{"compound": "CaBi2O4", "space_group": "Fdd2", "system": "(110)-oriented surface, thickness t = 8.2 Å", "method": "PBEsol", "mean nearest-neighbour distance [angstrom]": 2.108, "slab thickness d between the centres of the outermost atoms [angstrom]": 8.287, "minimum distance between any two atoms [angstrom]": 1.979}